Crystal & Symmetry & System & Theory & Remark & Result \\
\hline
BaSrTa2O6 & P4/mmm & [001], [110] shear strain component = +1.2% & r2SCAN meta-GGA & - & electron-phonon coupling constant λ 0.237; electrons' mean free path at 300 K 15.50 nm \\
TiVMoCu & F-43m & - & SG4 & - & volume 13.9 Å³ per atom \\
SnSi6C & Pm & -0.75% biaxial strain in the (100) plane & SOGGA & - & energy relative to the unstrained cell 1.515 meV/atom; mean in-plane stress, positive in tension -1.766 GPa \\
Al5PAs3Sb & Imm2 & - & HSE06 hybrid DFT & - & computed smallest direct gap 1.813 eV \\
Rb4OSe & P4/mmm & - & r²SCAN+D4 & - & static permittivity 11.1 \\
ZnIn2Cl4 & C2/m & - & HSE06 hybrid DFT & doubtful: it includes the strain energy of another functional's geometry & energy of formation -1.00 eV per atom \\
RbAcSe2 & P6_3/mmc & at the lattice parameters of RbAcTe2 & DFT-LDA & - & computed band gap 1.88 eV \\
SrZnGaGe2 & I-4m2 & at the lattice parameters of SrMgGaGe2 & DFT (PBEsol) & - & mean distance to the nearest neighbour 2.792 Å; mean distance from the Zn site to its 8 nearest neighbours 2.848 Å \\
Sc2Au2CuAg & I4/mmm & - & r2SCAN meta-GGA & - & volume 17.5 Å³ per atom \\
HfNbIr4Zn2 & P4/mmm & - & r2SCAN meta-GGA & - & resistivity from phonons at 300 K (in the basal plane) 21.57 μΩ cm; resistivity from phonons at 300 K (along c) 4.096 μΩ cm; electron-phonon coupling constant λ 0.230; electrons' mean free path at 300 K 15.73 nm \\
Si3C & P3m1 & at p = 5 GPa & r2SCAN meta-GGA & - & resistivity times mean free path, ρλ (in the basal plane) 19.49 10⁻¹⁶ Ω m²; resistivity times mean free path, ρλ (along c) 42.28 10⁻¹⁶ Ω m² \\
Pb2CdSnTe4 & R3m & uniaxially strained by -1% along [0001] & HISS & - & computed band gap 0.67 eV \\
CsInS2 & R-3m & - & r2SCAN meta-GGA & - & mean electron mass 0.24 electron masses \\
In6BiSb2Te2Se & C2/m & - & HSE06 hybrid DFT & - & energy of formation -0.22 eV per atom \\
Cr6AlSi & P4/mmm & - & DFT (PBEsol) & doubtful & bulk modulus 180 GPa \\
CaPd2Pt2Ag & Imm2 & - & r2SCAN meta-GGA & without LO-TO splitting & top optical phonon 273 cm⁻¹ \\